We ran GGA-PBE on InAlPSb (space group P3m1) (-2% biaxial strain in the (11-20) plane) and found that its average volume per atom is 27.3 Å³/atom.